Simulation summary

a Ge dangling bond (backed by three Si) with N in place of the Ge near the interface of SiO2 on relaxed Si0.75Ge0.25(001), 0.6 Å into the Si0.75Ge0.25 from interface 2 by HISS (remark: one site in one model; one charge is only metastable; the same calculation in HSE06 missed its lab check) → transition level above valence band of Si0.75Ge0.25 (0/-1) 1.79 eV, transition level above valence band of Si0.75Ge0.25 (0/-2) 1.68 eV, transition level above valence band of Si0.75Ge0.25 (-1/-2) 1.57 eV
Si vacancy close to the interface of a Si0.75Ge0.25 epilayer pseudomorphically strained to Si(001), 3.4 Å into the Si from interface 1 by TASK (remark: one site in one model; one charge is only metastable; a nearby site is lower; a lower state of another sort isn't counted; the same calculation in HSE06 missed its lab check) → transition level above valence band of Si0.75Ge0.25 (+1/0) -0.24 eV
V_Si near the interface of HfO2-capped SiO2 on Si0.75Ge0.25(001) strained to Si, 1.6 Å into the Si0.75Ge0.25 from interface 4, the lower (001) face of Si0.75Ge0.25 against SiO2, at a site bonded to 4 Si by r²SCAN (remark: one site in one model; one charge is only metastable; the defect moves or rebonds away from this site; includes a wider rearrangement of the stack; the same calculation in HSE06 missed its lab check) → transition level above valence band of Si0.75Ge0.25 (+2/+1) -1.26 eV